Crystal  Symmetry  System  Method  Remark  Result
MgHfNiCu  F-43m  (110) surface plane, t_film = 8.8 Å  PBEsol  -  vacuum work function 3.9 eV
La2PdCu  Amm2  (010) surface, 3.9 Å film  vdW-DF2  -  vacuum work function 3.0 eV
ordered GeS0.25Se0.5Te0.25  Pm  Ga incorporated on the Ge sublattice (next to 2 Se and 1 Te), 12.5% Ga doping  rev-vdW-DF2  -  average of the 3 shortest interatomic distances from the doping site 2.826 Å; relative variation of the volume per atom -1.741 %
CaAu6Si2  P4/mmm  -  HSE06  -  electronic density of states near the Fermi level (within about 0.4 eV) 0.252 states/eV per atom
BaFeTeO6  P312  -  r²SCAN  doubtful: the run may have ended in a false, metastable or unconverged electronic or spin state  largest atomic spin magnetic moment 3.419 μB
A15 V3Pt  -  -  MACE-MPA-0 (machine-learned potential)  -  longitudinal acoustic velocity (polycrystalline average) 5.485 km s⁻¹; transverse acoustic velocity vT in polycrystalline form 2.879 km s⁻¹; elastic-constant Debye temperature TD 398.9 K
Ti3Bi  C2  neutral Ti vacancy (8-fold site), 32-atom cell, Ti-rich  PET-OMAD-S (machine-learned potential)  -  defect formation enthalpy ΔHf 1.1 eV
NbRh  Pmma  In substituting for Rh (site 1 of 2), 1 in 12  rVV10  -  electronic density of states near the Fermi level (within about 0.4 eV) 0.863 states/eV per atom